First-principles data

When the (010) surface of Sr3Cu2O5 (Immm) (3.9 Å film) is calculated with vdW-DF-cx, the E_vac − E_VBM is 3.43 eV.
When the PdSbF6 (0 0 1) surface (Fm-3m) (8.3 Å thick layer) is calculated with hybrid DFT (HSE06) (remark: doubtful: it includes the strain energy of another functional's geometry), the surface energy per unit area is -0.10 J/m².